DFT results

crystal; space group; theory; remark; magnetization M [Bohr magnetons per atom]
Sr6SnO8; Fm-3m; HSE06 hybrid DFT; -; 0.00
orthorhombic Ni₂GeSe; No. 51; r2SCAN+rVV10; the magnetic order is undecided; 0.00
Pb4Zr3TiO12; Pm; HSE06 hybrid DFT; -; 0.00
tetragonal Hf₃TiO₈; No. 121; r2SCAN meta-GGA; -; 0.00
Ti2TaN3; C2/m; r2SCAN meta-GGA; -; 0.00
Ti5Re3Ru; I4mm; r2SCAN meta-GGA; the magnetic order is undecided; 0.14
trigonal Zn₈Sc₆Ti₆N₉; No. 147; r2SCAN meta-GGA; -; 0.07
orthorhombic barium platinate; No. 61; r2SCAN meta-GGA; -; 0.00
triclinic CaHf₇O₁₅; No. 1; r2SCAN meta-GGA; -; 0.00
Sr23Zr4GeO32; Cm; PBE0; -; 0.00
monoclinic LiAgSiS₃; No. 9; HSE06 hybrid DFT; -; 0.00
tetragonal Ba₅In₂Hf₂O₁₁F₂; No. 139; r2SCAN meta-GGA; -; 0.00